At the r2SCAN level, CsBiMoSe$_5$ [P2$_1$] shows a cell volume per atom of 31.9 Å³ per atom.
At the r²SCAN+rVV10 level, Ca$_2$SnGe$_5$Se$_8$ [Cmmm] shows a cell volume per atom of 23.6 Å³ per atom.
At the r²SCAN+U level, NiSc$_3$O$_6$ [R$\bar{3}$] shows a cell volume per atom of 11.3 Å³ per atom.
According to r²SCAN+rVV10, YNiGaS$_4$ [P4$_1$22] has a cell volume per atom of 20.0 Å³ per atom.